Within DFT-r2SCAN, the point defect Hf(Ta) in TaNbN₂ [No. 187] (substitution level 1/9) (remark: doubtful) is found to have a substitution energy of -1.0 eV.
the (101) EuCo₂Si₂ surface [No. 139] (thickness t = 3.6 Å) was studied in DFT-PBE, where its net magnetic moment equals 1.3 μB/atom.
Within LAK, the point defect O(N) in TaWN₂ [No. 187] (dopant: O, 5.56%) is found to have a density of states within about 0.4 eV of the Fermi level of 0.366 states/eV per atom.
Within r²SCAN+D4, the neutral point defect Oᵢ in CdHgSe₂ [No. 1] (relative to the pure elements, supercell of 24 atoms) (remark: doubtful: it includes the strain energy of another functional's geometry) is found to have a formation energy of 0.2 eV.